Simulation summary

Within HSE06, Sr on Zr's site in monoclinic ZrO2 (P21/c) (net spin 0 μB at charge 0 and 1 μB at charge -1, in a metastable form at charge -1) (remark: one charge is never the lowest (negative U); such values missed their lab check) is found to have a reorganization energy in charge state -1, from the optimized geometry of charge state 0 of 3.68 eV. W substitutional for Al at the θ-CuAl2 (211) twin boundary (solute coverage of one atom per 0.74 nm²) was studied in PBEsol (remark: not checked against measurements), where its solute binding energy at the most stable site relative to a substitutional site in bulk CuAl2, negative if bound equals -0.79 eV. Within HSE06, the (V_O + Ga_Al) complex in θ-Al2O3 (charge -1, spin 1/2, on the Al site with 4 O at a mean 1.77 Å and the O site with 3 Al at a mean 1.79 Å, about C1 symmetry, nucleus: O with 4 Al at 1.79 to 2.03 Å, 2.03 Å from the atom with the most spin) is found to have a p-orbital spin population in the atom's PAW sphere of 0.024 electrons. Within LAK on r2SCAN geometries, an O atom (bonded to 3 In; 2.05 Å from the defect) at interstitial H (charge -1; as a hydroxyl; nearest metals In at 2.5 Å, In at 2.6 Å, In at 2.7 Å, In at 2.9 Å and In at 3.0 Å) in amorphous In2O3 (remark: such values missed their lab check; a learned potential made the glass; it may ionize in a larger cell; metals trap two of the electrons, and in HSE06 such forms are almost never as stable as charge +1) is found to have a ¹⁷O QCC (C_Q) of 3.05 MHz. Within ωB97M-V//r2SCAN+rVV10, the ligand transfer F* + BCl3 → Cl* + BFCl2, which hands Cl to a top In atom (originally bonded to 6 F; already with 2 Cl in place of as many F) on (01-12) surface of InF3 (cell area 1.17 nm²) (remark: not checked against measurements; a state may be metastable) is found to have an energy of reaction from isolated reactants to desorbed products, with the surface in its most stable structure found of -0.57 eV. Within PBEsol, the band of the rock of SiH2 bonded to two Si (one mode per cell) at the reacting site before the step H* + H* → H2(g) (with both atoms from the first of two neighbouring top atoms that aren't dimerised (SiH-H and SiH-H); each site atom also has an outer H) on H-covered Si(001)-2×1 (2.4 nm² cell) (remark: less sure, as it couples to atoms that were held) is found to have a ν̃_harm of 356 cm⁻¹. Within DD-r2SCAN, the point defect Ir_Al in AlN (N↑ − N↓ equivalent to 2 μB at q = -2 and 1 μB at q = -3, higher-lying local minimum at q = -3) (remark: the carrier changes its orbital on the way; such barriers missed their lab check, and real ones can be far lower) is found to have an activation barrier for capture of an electron at charge -2, Marcus model of 0.00 eV. Within rev-vdW-DF2, Ir(MeCp)(cod) adsorbed on Ir(211) precovered with 7.7 NH per nm² (1.82 nm² cell, cod: 1,5-cyclooctadiene) is found to have a longest Ir-C bond length in the adsorbate of 2.31 angstrom and a longest C-C bond length in the adsorbate of 1.54 angstrom. gaseous [MgF2]2 (name: magnesium difluoride dimer) was studied in binary-encounter-Bethe (BEB) theory on Hartree-Fock orbitals with an ωB97M-V threshold (remark: this method missed its lab check; its ionization threshold is unsure), where its maximum of the total ionization cross section σ_ion(E) for electron collisions equals 7.92 Å². Within PBEsol on r2SCAN+rVV10 geometries, Zn_Ga at the 180° domain wall parallel to (21-30) in hexagonal wurtzite GaN (kinked IDB*, kink spacing 2½ cells, migrating by kink motion, charge state -1, one defect per 87 Å² of wall) (remark: not checked against measurements; uncorrected for its images' field, which can attract the wall) is found to have a defect–domain-wall binding energy (positive = attractive) of 0.043 eV and an absolute energy difference between the two domains of 0.000 eV. Within HSE06 on r2SCAN geometries, MgZnO2 in space group Pmc2₁ doped to 2.6×10²¹ cm⁻³ with Nb on the Mg sublattice (12.5% of sites) (periodically doped ordered alloy, neutral impurities, r2SCAN cell parameters from before doping, excluding SOC) (remark: not checked against measurements) is found to have a Fermi level position above the conduction band edge of the undoped host in the rigid-band approximation (RBA) at the same electron count of 1.589 eV and a g(EF) of the undoped host in the rigid-band model at equal electron concentration of 3.3e+21 per eV per cm³. Within LDA, ZnO, layered hexagonal, buckling suppressed by constraint, Cd dopant on 8.33% of cation sites (wz (0001) in-plane lattice, ε∥ = +3%, 1 SQS, Zn44Cd4O48) (remark: not checked against measurements) is found to have a ΔE relative to the wurtzite film of 120.9 meV per formula unit.